DFT results

ThSe (Fm-3m), no spin; DFT (r2SCAN); E_f: -1.7 eV per atom
MgCoGe2 (No. 63); DFT (r2SCAN); E_f: -0.1 eV per atom
Tl2VCl5 (P4/mmm); r2SCAN+U; E_f: -1.3 eV per atom
NaP2ON3 (P1); hybrid DFT (HSE06); E_f: -1.0 eV per atom
PtBTe3 (No. 148); r2SCAN+rVV10; E_f: -0.2 eV per atom
Hg3ReO6 (No. 2); r2SCAN+rVV10; E_f: -1.0 eV per atom
PTe3 (R-3m); r2SCAN+rVV10; E_f: 0.2 eV per atom
YCu4Au (No. 216); DFT (r2SCAN); E_f: -0.3 eV per atom